First-principles data

Q: What does LAK give for V substituting for Ge in MgGeAs2 in I-42d (1 in 8)?
A: The net spin moment of the cell is 1 μB and the largest spin moment on one atom is 1.243 μB.

Q: What does SevenNet-l3i5 (machine-learned potential) give for a Hg substitutional on Au (site 2 of 2) in AuSrAs in #187 (site fraction 1/12)?
A: The substitution energy is 0.64 eV.

Q: What does HSE06+D3 give for MoSSe in #51?
A: The computed smallest direct gap is 1.846 eV.

Q: What does HSE06 hybrid DFT give for a Ta substitutional on Cr in C15 Cr2Nb in #227 (site fraction 1/16)?
A: The density of states within about 0.4 eV of the Fermi level is 0.605 states/eV per atom.